DFT results

[r²SCAN] Mo2S3 in P21/m: net spin moment = 0.03 μ_B/atom
[r2SCAN+rVV10] HgSb2S4 in C2/m, #12: net spin moment = 0.00 μ_B/atom
[r2SCAN+rVV10] Li2Nb8Rh7Pt2 in R-3m (remark: the magnetic order is undecided): net spin moment = 0.02 μ_B/atom
[r²SCAN] SnInRh in I4/mmm, #139: net spin moment = 0.00 μ_B/atom
[r²SCAN] PbBaP in P4/nmm, #129: net spin moment = 0.00 μ_B/atom
[r²SCAN] RhErGe in Pnma, #62 (remark: 4f moments left out): net spin moment = 0.00 μ_B/atom
[r²SCAN] AuRa3H5 in P6_3/mmc, #194: net spin moment = 0.00 μ_B/atom
[r²SCAN] Ir3GaB2 in I-4m2: net spin moment = 0.00 μ_B/atom
[r²SCAN] Li2HfC3N6 in R-3c, #167: net spin moment = 0.00 μ_B/atom
[r²SCAN] Pd8SbP in P-4, #81: net spin moment = 0.00 μ_B/atom
[r2SCAN+rVV10] antiperovskite InNi3N: net spin moment = 0.00 μ_B/atom
[r²SCAN] Ni4Sb in C2/m, #12 (remark: the magnetic order is undecided): net spin moment = 0.12 μ_B/atom
[PBEsol] RhThSb2 in P4/nmm, #129: net spin moment = 0.00 μ_B/atom
[r²SCAN] PbNi2Sc2 in Cmmm, #65: net spin moment = 0.00 μ_B/atom
[r²SCAN] AlPd2Ac in R-3m, #166: net spin moment = 0.00 μ_B/atom
[r²SCAN] Rh3AcB in Pm-3m, #221 (remark: the magnetic order is undecided): net spin moment = 0.12 μ_B/atom